DFT results

Q: What does r²SCAN give for ScMnGe (No. 189)?
A: The average energy of a set of vacancies is 1.51 eV.